Computed values

* beta-Ga2O3, complex formed by a sulfur dopant on an oxygen site and a zinc dopant on a gallium site (S(O)–Zn(Ga)), in its lowest form at each charge: HSE06 (remark: its two charges lie on unlike sites or axes; not checked against measurements) transition level above valence band (+1/-1) 1.98 eV, pressure coefficient of the transition level's height above the valence band (+1/-1) 2 meV/GPa, pressure coefficient of the transition level's depth below the conduction band (+1/-1) 44 meV/GPa
* isolated Fe adatom on Ag(111) at an A step (square microfacet): transition-state theory on PBEsol with r²SCAN+rVV10's prefactor (remark: the same calculation in r2SCAN+rVV10 missed its lab check on barriers; the prefactor is assumed, and may be tenfold off) rate per path of descending the step by exchange (25 °C) 6e+08 s⁻¹, rate per path of descending the step by exchange (100 °C) 3.1e+09 s⁻¹, rate per path of descending the step by exchange (250 °C) 2e+10 s⁻¹, rate per path of descending the step by exchange (400 °C) 5.7e+10 s⁻¹
* baddeleyite (ZrO2), complex formed by a carbon dopant on an oxygen site and a germanium dopant on a zirconium site (C(O)–Ge(Zr)), charge +4, at a 3-fold site of O, C1 symmetry, local vibrational mode: the 3rd highest of 3: r2SCAN (remark: its lab check passed, but had no case like this) isotope shift of the harmonic wavenumber (¹³C in place of ¹²C at the defect's C) -7.8 cm-1
* TS3 (Si–N hydrolysis assisted by H3PO4, Si nitride model cluster Si(NHSiH3)2F-NHSiH3, aqueous phase), 3 further explicit waters, etchant at 1 mol/L, associative path; at this point: H transfer: B3LYP-D4/C-PCM Si-N distance (bond to the leaving group) 1.992 Å
* HfN (Fm-3m), in shear on (110) along [1-10], other stresses relaxed: r2SCAN (remark: past the first instability in r2SCAN) shortest Hf-N distance (among the unstrained crystal's neighbours, at the highest stress) 2.15 Å, longest Hf-N distance (among the unstrained crystal's neighbours, at the highest stress) 2.51 Å
* wurtzite AlN (P63mc), Ru on Al's site, charge -2, spin 3/2, about C3v symmetry, nucleus: Ru with 4 N at 2.16 to 2.21 Å, part of the defect and with the most spin: PBEsol on HSE06 geometries (remark: not checked against measurements) quadrupole coupling eQVzz/h of ¹⁰¹Ru 30.4 MHz
* amorphous indium gallium zinc oxide with an atomic ratio of In:Ga:Zn = 3:2:1, O atom (bonded to 1 In, 1 Ga and 1 Zn; to 1 In, 1 Ga and 2 Zn without the defect; 2.74 Å from the defect) at an O vacancy (charge +2; the missing O was bonded to 3 In; nearest metals In at 2.0 Å, In at 2.3 Å, In at 2.4 Å, Ga at 3.1 Å and Ga at 3.4 Å): r2SCAN (remark: not checked against measurements; a learned potential made the glass; without the cell's charged background, about 0.2 eV higher per unit of positive charge; with the core hole its sign may differ) initial-state O 1s binding-energy shift (relative to its element's mean in the defect-free film) 0.13 eV, initial-state O 1s binding-energy shift (relative to the same atom without the defect) -0.10 eV
* CoSi2 (Fm-3m, no. 225), vacancy-assisted chromium migration, on Co's site, paired with a vacancy of Co: RPBE on r²SCAN geometries (remark: not checked against measurements) solute-vacancy binding energy (positive if they attract) 1.02 eV
* clean W(110) surface, surface W atom (bonded to 10 W, and to O of the adsorbate; 0.1 Å above the adsorbate-free surface's top heavy atom; one of 3 alike) beside intact adsorbed Si(OEt)4, coverage 0.88 per nm²: r²SCAN ΔSCF on r²SCAN+rVV10 geometries (remark: its lab check passed, but had no case like this; partly dissociated, with a bond stretched by over 18%; at best metastable, as a reacted form is lower) core-level W 4f7/2 binding energy (from the Fermi level, calibrated to one measured line) 31.34 eV, core-level W 4f7/2 binding-energy shift (relative to the substrate's own line) -0.05 eV, initial-state part of the W 4f7/2 shift (relative to the substrate's own line) 0.13 eV, final-state (screening) part of the W 4f7/2 shift (relative to the substrate's own line) -0.18 eV
* clean (100) facet of TiC, ordered monolayer of the carboxylic acid C7H6O2 (R-COOH → RCOO* + ½ H2, R = phenyl), 4.29 molecules per nm², 2 per cell: rev-vdW-DF2 mean number of bonds to the surface 2 per molecule, mean bond length from the molecule's O to the surface's Ti 2.05 Å
* monoclinic HfO2 (P21/c), Nb on Hf's site next to Sc on Hf's site, charge +1, spin 1/2, about C1 symmetry, nucleus: O with 3 Hf at 2.05 to 2.20 Å, 2.61 Å from the atom with the most spin: r²SCAN on HSE06 geometries quadrupole coupling eQVzz/h of ¹⁷O -2.08 MHz, net spin on the atom (in its Voronoi cell) 0.101 electrons
* zinc-blende GaAs (F-43m), B on Ga's site next to Cu on Ga's site, charge -2, Cs symmetry, atom: the defect's B, with 4 As as neighbours: r2SCAN on-site force constant (stiffest axis, with all other atoms held) 10.1 eV/Å², on-site force constant (middle axis, with all other atoms held) 8.66 eV/Å², on-site force constant (softest axis, with all other atoms held) 8.32 eV/Å²
* amorphous indium gallium zinc oxide with an atomic ratio of In:Ga:Zn = 1:1:2, Zn atom (bonded to 4 O; to 5 O without the defect; 2.70 Å from the defect) at an O vacancy holding one H (charge +1; as H on metal; the missing O was bonded to 2 In and 2 Zn; nearest metals Zn at 1.7 Å, In at 2.2 Å, In at 2.5 Å, Zn at 2.7 Å and Ga at 3.2 Å): LAK on r²SCAN geometries (remark: such values missed their lab check; a learned potential made the glass) quadrupole coupling C_Q of ⁶⁷Zn 19.9 MHz
* Nb(110) whose terrace holds 3.3 F atoms per nm², etch step *NbF + *F → NbF2(g) (the Nb is an adatom, and takes F from the terrace), 1.23 nm² cell: rev-vdW-DF2//r²SCAN+rVV10 (remark: not checked against measurements; the open-shell product is less sure) desorption energy of the gaseous product 4.52 eV
* Ru(10-10) with 1.1 Cl per nm² on its terrace, etch step *RuCl + *Cl → RuCl2(g) (the Ru is an adatom, and takes Cl from the terrace), 0.92 nm² cell: transition-state theory on r²SCAN+rVV10 (remark: not checked against measurements; r2SCAN+rVV10's magnetism here may be an artefact; the products lie above the transition state; the saddle may be that of another motion) log10 of the rate constant of crossing the barrier in s⁻¹ (25 °C) 5.1, log10 of the rate constant of crossing the barrier in s⁻¹ (250 °C) 8.4, log10 of the rate constant of crossing the barrier in s⁻¹ (600 °C) 10.1
* single C atom inserted into amorphous Ta50C25N25, in one cell, at the highest saddle of the easiest endless path, with nearby atoms C 1.48, Ta 2.05, Ta 2.08, Ta 2.15 Å away, without zero-point energy: RPBE on rescaled r²SCAN geometries (remark: not checked against measurements; one hop may have a higher saddle; exchange with the host's own atoms wasn't searched, and may be easier; for H in metallic glasses such barriers are mostly above the measured ones; a learned potential made the glass) activation energy of permeation (per atom, from diamond) 2.66 eV, activation energy of diffusion 3.03 eV